| compound | symmetry | case | theory | remark | result |
|---|---|---|---|---|---|
| hydroxylated m-HfO2(-111), OH_t = 2.3 nm⁻² and OH_br = 2.3 nm⁻² (t = terminal, br = bridging) | - | reaction O-H* + O-Sn(NMe2)3* → (O)2Sn(NMe2)2* + HNMe2 (later ligand exchange; following O-H* + Sn(NMe2)4 → O-Sn(NMe2)3* + HNMe2; the grafted Sn is bonded to two O of the surface), 1.31 nm² simulation cell | r²SCAN+rVV10 | - | R(H-N) in the transition-state geometry, new bond 1.36 Å; TS bond length of the O–H bond that is cleaved 1.18 Å; TS bond length of the Sn–N bond that is cleaved 2.29 Å; lower bound on the magnitude of the imaginary frequency at the transition state 821 cm⁻¹ |
| the reaction NiI* → Ni* + I* on Al-terminated Ni2Al3(10-11) | - | - | harmonic transition-state theory on rev-vdW-DF2 | this method missed its lab check on barriers | base-10 logarithm of the forward reaction rate constant in s⁻¹ at 200 °C 8.0; base-10 logarithm of the forward reaction rate constant in s⁻¹ at 300 °C 8.7; base-10 logarithm of the forward reaction rate constant in s⁻¹ at 400 °C 9.3; log10 of the reverse rate constant in s⁻¹ at 300 °C, per site at unit coverages 10.9 |
| Si-I | - | substitutional Pt adjacent to substitutional Bi, charge-state-specific ground-state geometry | DD-r²SCAN | the spin is unsure | ΔV_rel (q = +1, EF = EV) 14.2 Å³; relaxation volume in charge state +1 with the Fermi level at the conduction band minimum 11.5 Å³; strain derivative of the defect formation energy, dE_f/dε, for biaxial tension in the (001) plane, q = +1, EF at the VBM -111 meV/%; dE_f/dε for uniaxial stress ∥ [110] (ε > 0 in tension, q = +1, EF = E_VBM, min. over orientations) -113 meV/%; strain coefficient of the formation energy (tension positive) for uniaxial loading along [110] with free lateral relaxation, most positive over orientations, charge +1, Fermi level at EV 9 meV/% |
| Si-Si bond cleavage in SiF3-SiH2F (a cluster model of silicon) by F⁻ in aqueous solution | - | explicit solvation by 3 further H2O, 1 mol dm⁻³ etchant, by an associative mechanism | LC-ωPBE-D3(BJ)/SMD//B3LYP-D4 | this method missed its lab check; rough, as its top isn't a saddle | activation free energy at 25 °C (largest rise from the reactants or any earlier minimum) 94.5 kJ/mol; log10 of the Eyring rate constant per bond (s⁻¹) at 25 °C and 1 M etchant -3.8 |
| amorphous In-Ga-Zn-O (In:Ga:Zn = 3:1:1) | - | Ga atom (bonded to 4 O; to 5 O without the defect; 3.26 Å from the defect) at interstitial H (charge +1; as a hydroxyl; nearest metals Zn at 2.3 Å, Zn at 2.5 Å, In at 2.6 Å, In at 2.8 Å and In at 2.8 Å) | LAK on r²SCAN geometries | such values missed their lab check; a learned potential made the glass; includes a lasting rearrangement of the glass | nuclear quadrupole coupling constant C_Q of ⁷¹Ga -13.3 MHz |
| MgO in the rock-salt structure with Zn occupying 1 of the 16 Mg sites in the cell | - | vanishing stress tensor | r²SCAN+rVV10 | not checked against measurements | energy with respect to 0.937 rock-salt MgO + 0.063 wurtzite ZnO 8.3 meV per formula unit |
| CH3CH2I adsorbed on Ir(111) precovered with 7.8 CO per nm² | - | 1.03 nm² cell | rev-vdW-DF2 | the layer rearranges into a higher form than its reference, and a lower one may exist | smallest bond length between I of the adsorbate and Ir of the surface 2.72 Å; length of the longest C-H bond within the adsorbed species 1.10 Å; intra-adsorbate C–C bond length 1.50 Å; carbon–iodine bond length in the adsorbate 2.24 Å |
| 4H-SiC | P63mc | Ga on Si's site next to vanadium (V, which isn't a vacancy) on Si's site, 4H polytype, charge -1, spin 1/2, on the hexagonal site of Si and the quasi-cubic site of Si, about Cs symmetry, nucleus: Ga with 4 C at 1.99 to 2.02 Å, part of the defect, 3.08 Å from the atom with the most spin | hybrid DFT (HSE06) | rough, as it's sensitive to the k-mesh; the isotropic part lacks core polarization | smallest-magnitude principal value of the ⁶⁹Ga hyperfine tensor 1.27 MHz; ⁶⁹Ga principal hyperfine coupling constant (second largest in magnitude) 1.73 MHz; ⁶⁹Ga principal hyperfine coupling constant (largest in magnitude) -4.35 MHz |
| first-order saddle point on the gas-phase protolysis pathway from Ru(OH)F4 + H2O to Ru(OH)2F3 + HF | - | quartet (S = 3/2) route | ωB97X-D3(BJ) | - | magnitude of the imaginary wavenumber 330 cm⁻¹; q_Hirshfeld (first reactant fragment) -0.04 e; net spin population on the first reactant fragment 2.93 |
| CH3CH2O on Rh(111) + 2.5 Me-amd/nm² precoverage | - | 1.57 nm² cell, Me-amd: N,N'-dimethylacetamidinate | RPBE//rev-vdW-DF2 | the same calculation in rev-vdW-DF2 missed its lab check on clean surfaces | formation energy referenced to gas-phase CH4, H2O and H2 2.87 eV |
| Al–O bond cleavage by Cl⁻ in the aluminum silicate cluster model Al(OH)2(H2O)-OSi(OH)3 in aqueous solution | - | plus 3 explicit H2O, etchant conc. 1 M, route beginning with attachment of the incoming group to the metal | r²SCAN-D4/SMD//B3LYP-D4 | this method missed its lab check; includes the metal's uptake of water; the metal may hold too few waters; forms with a further bridge, which can be much lower, were left out | ΔG‡(TS1) vs. separated reactants (Al–Cl formation + H transfer, 25 °C) 12.0 kJ/mol |
| a-Ga2O3 | - | O atom (bonded to 3 Ga; 2.91 Å from the defect) at interstitial H (charge -1; as a hydroxyl; nearest metals Ga at 2.4 Å, Ga at 2.6 Å, Ga at 2.8 Å, Ga at 2.8 Å and Ga at 2.9 Å) | DFT (r2SCAN) | not checked against measurements; a learned potential made the glass; metals trap two of the electrons; without the cell's charged background, about 0.2 eV higher per unit of positive charge; with the core hole its sign may differ | O 1s binding energy shift without final-state effects, relative to the O average in the defect-free film 0.07 eV; initial-state O 1s core-level shift (CLS) from the same atom's binding energy in the pristine structure -0.31 eV |
| substrate-free ZrO2 film 6 cation layers thick, cut parallel to the (-111) plane of the monoclinic P21/c crystal | - | 2 H2O per face per 44 Å² cell, 2 Y_Zr and 1 O vacancy, second-layer cation dopants | PBEsol on r²SCAN+rVV10 geometries | not checked against measurements; sensitive to the arrangement of H | change in vacuum-level offset upon doping (face nearer the dopants minus far face) -0.39 eV |
| tetragonal (P42/nmc) ZrO2 with Al on 12.5% of the cation sites and compensating vacancies on 3.12% of the O sites | - | clamped to the polar phase's (001) plane at 0% biaxial strain, in its own lowest orientation, one quasi-random Zr28Al4O62 cell | DFT (PBEsol) | not checked against measurements; the tetragonal cell is distorted, and is tetragonal only on average | ε∞ (mean) 5.23 |
| InGaZnO4 (amorphous) | - | reaction Ga-O + NH3 → Ga-NH2 + H-O of one molecule with one Ga-O bond, attack on the Ga of one GaO5 unit, at a 1.85 Å bond selected for a low-lying product, leaving O shared by 1 Ga and 2 In at 97° and 150° to that bond | PBE0-D3(BJ) on r²SCAN+rVV10 geometries | not checked against measurements; a learned potential made the glass; other bonds change too; the search is unsure in glasses with a metal; includes a lasting rearrangement of the glass | pre-reactive complex energy relative to the separated reactants (free molecule and empty glass) -0.20 eV |
| cubic TiC | No. 225 | Os diffusion via vacancies, on the Ti sublattice, in a pair with one Ti vacancy | DFT (r2SCAN) | not checked against measurements; a lower path may be missing; activation energies built on it missed their lab check | migration barrier in all three dimensions 6.23 eV; E_saddle,max (solute hops) − E_min (solute–vacancy pair) 6.23 eV |